DFT results

Compound  Case  Functional  Remark  Shortest bond length Zn-O [Å]  Longest bond length Zn-O [Å]  Bond length Zn-O (to the adsorbate) [Å]
hydroxyl-terminated wurtzite ZnO(0001) with bridging OH at a surface density of 5.6 nm⁻²  surface Zn atom (bonded to 3 O, and to O of the adsorbate; 1.4 Å below the adsorbate-free surface's top heavy atom; one of 2 alike) beside the adsorbed product of the step OH* + HCOOH → O2CH* + H2O, surface coverage 0.92 nm⁻²  r2SCAN+rVV10  the slab has an unscreened polarization field; the product may have lower forms  1.93  1.95  2.02